Simulation summary

According to r2SCAN+rVV10, tBuOH adsorbed on bare Co(0001) (coverage 1.19 per nm², intact) has a minimum O-Co distance between adsorbate O and surface Co of 2.14 angstrom, a largest change in C-O bond length on adsorption of 0.032 angstrom and a largest C-C bond length change, adsorbed minus free molecule of -0.011 angstrom.